Calculated properties

binary-encounter-Bethe (BEB) theory on G0W0 levels//ωB97X-D3(BJ) predicts that gaseous AlMe2(CF3) (name: dimethyl(trifluoromethyl)aluminium) (remark: not checked against measurements) has an electron energy at the ionization cross section maximum of 86 eV. a mean-field microkinetic model on r²SCAN+rVV10//rev-vdW-DF2 (worse than guessing on published processes) predicts that thermal ALD of TiSi2 on Si-terminated C49-TiSi2(021) (axes a < c < b) from Ti(N(CH3)2)3Cp, then SiH3CH3 (doses: 10 Pa for 2 s then 100 Pa for 10 s, with 5 s purges) (remark: this model missed its lab check; the model has no sink for the precursor's carbon, so any that stays limits growth; no growth of TiSi2, with solid Si3N4 favoured; that may be false, as this functional puts deposition too far uphill; not yet steady) has a net growth per cycle (GPC) of Si at 100 °C of 0.00 atoms/nm² and a net growth per cycle (GPC) of Ti at 100 °C of 0.00 atoms/nm². ωB97M-V/SMD//B3LYP-D4 with no outer waters predicts that the aqueous conversion of [Zr(C2H5O2)(OH)(H2O)5]²⁺ (distorted capped octahedral, singlet, ligand bound by 1 alcohol O, protonated at alcohol O) to [Zr(C2H6O2)(OH)2(H2O)4]²⁺ (pentagonal bipyramidal, singlet, ligand bound by 1 alcohol OH, protonated at alcohol O and coordinated alcohol O) (balanced by liquid water; ligand, in any protonation state: ethylene glycol) (remark: not checked against measurements) has a ΔG°(25 °C) of 11.1 kJ/mol. DFT (r2SCAN) predicts that a Ga atom (bonded to 4 O; 3.12 Å from the defect) at an O vacancy holding one H (charge +1; as H on metal; the missing O was bonded to 2 Ga and 1 Zn; nearest metals Zn at 1.7 Å, Ga at 1.8 Å, Ga at 3.1 Å, Ga at 3.3 Å and Ga at 3.3 Å) in a-GaZnO (Ga:Zn = 2:1) (remark: such values missed their lab check; a learned potential made the glass) has a ⁷¹Ga quadrupolar coupling constant C_Q of 14.6 MHz and a quadrupolar asymmetry parameter ηQ of 0.53. LAK on r²SCAN geometries gives a Ga atom (bonded to 4 O; 2.79 Å from the defect) at an O vacancy with one H 4.2 Å away (charge -1; as H on metal; the missing O was bonded to 2 In and 1 Zn; the metals nearest to the vacant site are In at 1.6 Å, In at 1.8 Å, Zn at 2.2 Å, Zn at 2.6 Å and In at 3.4 Å) in InGaZnO4 in a low-density amorphous state at 5.24 g/cm³ (remark: such values missed their lab check; a learned potential made the glass; metals trap two of the electrons, and in HSE06 such forms are almost never as stable as charge +1) a ⁷¹Ga quadrupolar coupling constant C_Q of 20.6 MHz. hybrid DFT (HSE06) gives the Zr_Al-Zr_Al associate in 2H-AlN (charge +1, spin 1/2, about Cs symmetry, nucleus: N with 2 Al at 1.85 to 1.87 Å and 2 Zr at 2.06 to 2.07 Å, 2.06 Å from the atom with the most spin) an isotropic hyperfine parameter A_iso of ¹⁴N of -1.40 MHz, a ¹⁴N anisotropic hyperfine constant b (A∥ = a + 2b) of 2.55 MHz, a quadrupolar coupling constant CQ for nitrogen-14 of 0.86 MHz, an electric field gradient asymmetry parameter of 0.11, a Voronoi spin population of the atom of 0.066 electrons and a p contribution to the site's PAW-sphere spin magnetisation of 0.011 electrons. hybrid DFT (HSE06) predicts that Ge on Si's site next to Hf on Si's site in alpha-quartz SiO2 (P3221) (charge -1, spin 1/2, about C1 symmetry, nucleus: O with 1 Si at 1.59 Å and 1 Ge at 1.83 Å, 1.83 Å from the atom with the most spin) (remark: a lower, rearranged state exists) has a p contribution to the site's PAW-sphere spin magnetisation of 0.097 electrons. rev-vdW-DF2 gives the reaction Rh(C2H4)2(acac)* → Rh(CH3C(O)CHC(CH2)O)(C2H4)2* + H* on Rh(111) precovered with 7.6 CO per nm² (1.57 nm² cell, acac: acetylacetonate) (remark: this method missed its lab check on clean surfaces' barriers; any barrier to entering the layer is left out) a transition-state level on the energy profile, with the gas-phase reactant as zero of -1.21 eV. ωB97X-D3(BJ) gives the gas-phase protolysis Nb(N(CH3)2)5 + HI → Nb(N(CH3)2)4I + HN(CH3)2 an internuclear separation of the reacting Nb–N bond in the first reactant of 2.03 angstrom, a Nb–N Mayer bond order in the first reactant (reacting bond) of 0.93, a Hirshfeld charge of Nb in the first reactant of 0.85 e, a reacting H-I bond distance in reactant 2 of 1.61 angstrom and a MBO of the reacting H–I bond in reactant 2 of 0.99. DD-PBE0 on HSE06 geometries gives S on N's site next to a vacancy of Ga in wurtzite GaN (P63mc) (charge -1, spin 1/2, about C1 symmetry, nucleus: S with 3 Ga at 2.24 to 2.27 Å, part of the defect, 3.08 Å from the atom with the most spin) (remark: the isotropic part lacks core polarization) an isotropic component of the sulfur-33 hyperfine interaction of 14.9 MHz and a uniaxial hyperfine constant (A∥ − a)/2 of sulfur-33 of 2.61 MHz. DFT (r2SCAN) predicts that Si dangling bond back-bonded to two N and one O near the Si4O5N2/Si(001) interface (4.1 Å into the amorphous Si4O5N2 from interface 1, total charge 0, reaction: Si-H + HCl → Si-Cl + H2) (remark: one path at one site in one model; not checked against measurements) has an activation barrier in the forward direction of 0.63 eV, a reverse activation energy of 0.64 eV and a reaction energy of -0.01 eV. B3LYP-D4/C-PCM with no outer waters gives aqueous-phase [Cr(C2H3O2)(OH)(H2O)4]+ (octahedral, quartet, ligand bound by 1 carboxyl O; ligand, in any protonation state: acetate) a bond distance d(O–H) for the H with the most positive atomic charge of 0.972 angstrom, a ZPE of 432.0 kJ/mol and a coordination number of Cr of 6. harmonic transition-state theory on optB88-vdW//rev-vdW-DF2 gives the reaction AlH3(N(CH3)3)* → AlH3* + N(CH3)3* on Ir(111) precovered with 6.8 Cl per nm² (1.03 nm² cell) (remark: the same calculation in rev-vdW-DF2 missed its lab check on clean surfaces' barriers; an adsorbed state may be short-lived; it may split as it lands; only an estimate, as no saddle converged; may be too fast, as any rise to the separated fragments isn't counted) a log₁₀ of the forward rate constant kf (s⁻¹) at 200 °C of -6.3, a log₁₀ of the forward rate constant kf (s⁻¹) at 300 °C of -2.6 and a log₁₀ of the forward rate constant kf (s⁻¹) at 400 °C of 0.0. hybrid DFT (HSE06) predicts that the Hf_Zr-C_O associate in monoclinic ZrO2 (#14) (charge +1, spin 1/2, on the O site with 3 Zr at a mean 2.09 Å, about C1 symmetry, nucleus: Zr with 7 O at 2.07 to 2.25 Å, 3.06 Å from the atom with the most spin) (remark: the isotropic part lacks core polarization) has a ⁹¹Zr anisotropic hyperfine coupling constant b (A∥ = a + 2b) of -1.07 MHz. ωB97M-V//ωB97X-D3(BJ) gives the gas-phase ligand-exchange reaction TaH3(CH3O)2 + BH3 → TaH4(CH3O) + BH2OCH3 (remark: not checked against measurements) an enthalpy change of the reaction at 298 K of 52.4 kJ/mol, a ΔrG(100 °C, 1 bar) of 46.2 kJ/mol, a ΔrG(200 °C, 1 bar) of 43.6 kJ/mol, a ΔrG(300 °C, 1 bar) of 40.8 kJ/mol and a ΔrG(400 °C, 1 bar) of 37.9 kJ/mol. LAK on r²SCAN geometries gives an In atom (bonded to 5 O; 3.90 Å from the defect) at an O vacancy holding two H (charge 0; as two H on metals; the missing O was bonded to 1 In and 2 Ga; nearest metals Ga at 2.0 Å, Ga at 2.1 Å, In at 2.4 Å, In at 2.9 Å and Ga at 3.6 Å) in amorphous In-Ga oxide (In:Ga = 2:1) (remark: such values missed their lab check, which had only other elements; a learned potential made the glass) a nuclear quadrupole interaction constant C_Q(¹¹⁵In) of 165 MHz.